First-principles data

compound; space group; system; functional; Ba RMS thermal displacement per Cartesian direction at 298 K from PBEsol [angstrom]
BaAc2PtO5; P4/mbm; element: Ba; PBEsol, harmonic; 0.137